Computed values

1. Cd2HgZnS4 (space group R3m, rhombohedral): MACE-MPA-0 (machine-learned potential) cell volume per atom 25.0 Å^3/atom